First-principles data

DFT-HSE06 gives Sc4AlInN6 (Cmmm) a volume of 11.1 Å^3/atom.
mTASK predicts that a (10-10)-oriented surface of hexagonal KBaSb (P63/mmc, #194) (10.3 Å thick film) has a CBM depth below vacuum of 0.78 eV.
HISS gives neutral Va_{U} in orthorhombic UWB4 (Cmmm, #65) (cell size N_atoms = 24) (remark: doubtful) a net spin magnetization integrated over the cell of 5.98 Bohr magnetons.
DFT-HSE06 predicts that a (100)-oriented surface of monoclinic Rb2CaBr4 (C2/m, #12) (12.2 Å thick film) has a surface energy of 0.13 J/m².
HSE06+D3(BJ) predicts that an atomically thin sheet of monoclinic ordered Zr0.5Ti0.5SeTe (Pm, #6) (1L) (remark: doubtful: it includes the strain energy of another functional's geometry) has a heat of formation of -0.95 eV per atom.
MACE-MPA-0 (machine-learned potential) gives a (001)-oriented surface of monoclinic KNaZnO2 (C2/c, #15) (8.9 Å thick film) a surface energy of 0.43 J/m².
DFT-HSE06 predicts that a (100)-oriented film of CaVO3 (~8 Å thick) (remark: doubtful) has an IP of 5.29 eV.
r2SCAN+SOC gives neutral S_{Se} in a sheet of NbWS3Se (cell size N_atoms = 36) (remark: doubtful) a work function of 6.02 eV.